1T-ZrS2 in P-3m1 was studied in r²SCAN, where its crystallographic density Dx equals 3.58 g/cm³ and its cohesive energy equals 5.66 eV atom⁻¹. Experiment gives it a density of 3.82 g/cm³ (pycnometry) and a cohesive energy of 5.98 eV per atom (heats of formation).
Within r²SCAN, Sr2V2AsO3 in P2/c, #13 is found to have a crystallographic density Dx of 5.40 g/cm³, an energy relative to the most stable decomposition products of -25 meV atom⁻¹, a cohesive energy of 5.35 eV atom⁻¹ and a density of states at the Fermi level of 0.20 per eV per atom.
Within r²SCAN, Hf2Zr2WC5 in C2/m, #12 is found to have a crystallographic density Dx of 10.71 g/cm³, an energy relative to the most stable decomposition products of 59 meV atom⁻¹, a cohesive energy of 7.83 eV atom⁻¹ and a density of states at the Fermi level of 0.28 per eV per atom.
ReCoP in Pnma, #62 was studied in r²SCAN, where its crystallographic density Dx equals 13.04 g/cm³, its energy relative to the most stable decomposition products equals 83 meV atom⁻¹, its cohesive energy equals 5.52 eV atom⁻¹ and its density of states at the Fermi level equals 0.35 per eV per atom.
Within revTPSS, NbRhSi in Pnma is found to have a crystallographic density Dx of 8.56 g/cm³ and a density of states at the Fermi level of 0.21 per eV per atom.
Within r²SCAN, Sr5Ge3H in I4/mcm, #140 is found to have a crystallographic density Dx of 4.21 g/cm³, an energy relative to the most stable decomposition products of -3 meV atom⁻¹, a cohesive energy of 3.23 eV atom⁻¹ and a density of states at the Fermi level of 0.48 per eV per atom.
HgTiO3 in P-1, #2 was studied in r²SCAN, where its crystallographic density Dx equals 7.59 g/cm³ and its cohesive energy equals 4.84 eV atom⁻¹.
Within r²SCAN, LaPt in I41/amd, #141 is found to have a crystallographic density Dx of 10.93 g/cm³, an energy relative to the most stable decomposition products of 18 meV atom⁻¹, a cohesive energy of 6.06 eV atom⁻¹ and a density of states at the Fermi level of 0.68 per eV per atom.
Sc3NiSi3 in C2/m was studied in r²SCAN, where its crystallographic density Dx equals 3.96 g/cm³, its energy relative to the most stable decomposition products equals -1 meV atom⁻¹, its cohesive energy equals 5.27 eV atom⁻¹ and its density of states at the Fermi level equals 0.47 per eV per atom.
SrMgTe2 in P21/c, #14 was studied in r2SCAN+rVV10, where its crystallographic density Dx equals 4.38 g/cm³, its energy relative to the most stable decomposition products equals 111 meV atom⁻¹ and its cohesive energy equals 3.62 eV atom⁻¹.
low cristobalite (SiO2) was studied in r2SCAN+rVV10, where its crystallographic density Dx equals 2.47 g/cm³, its energy relative to the most stable decomposition products equals 16 meV atom⁻¹ and its cohesive energy equals 6.54 eV atom⁻¹. When it is measured, the density is 2.26 g/cm³ (cristobalite, X-ray density, phase in fly ash sintered at 1200 C, X-ray diffraction) and the cohesive energy is 6.4 eV per atom (α-cristobalite).
MgCl2 in P42/mnm, #136 was studied in r²SCAN, where its crystallographic density Dx equals 2.41 g/cm³, its energy relative to the most stable decomposition products equals 26 meV atom⁻¹ and its cohesive energy equals 3.57 eV atom⁻¹. In the lab, MgCl2 (R-3m) shows a density of 2.33 g/cm³ (given as specific gravity) and a cohesive energy of 3.54 eV per atom (heats of formation).
Within r²SCAN, W3Rh2SiC in Fd-3m, #227 is found to have a crystallographic density Dx of 14.43 g/cm³, an energy relative to the most stable decomposition products of 164 meV atom⁻¹, a cohesive energy of 6.94 eV atom⁻¹ and a density of states at the Fermi level of 0.76 per eV per atom.
MgAl4O2N4H2 in P-3m1, #164 was studied in r2SCAN+rVV10, where its crystallographic density Dx equals 2.92 g/cm³ and its cohesive energy equals 5.33 eV atom⁻¹.
Within r²SCAN, Sr3Ir8Ge7Si in Amm2 is found to have a crystallographic density Dx of 10.97 g/cm³, an energy relative to the most stable decomposition products of 86 meV atom⁻¹, a cohesive energy of 5.56 eV atom⁻¹ and a density of states at the Fermi level of 0.30 per eV per atom.
Ca2MgHg3O6 in P63/mcm, #193 was studied in r²SCAN, where its crystallographic density Dx equals 6.99 g/cm³, its energy relative to the most stable decomposition products equals 16 meV atom⁻¹ and its cohesive energy equals 3.85 eV atom⁻¹.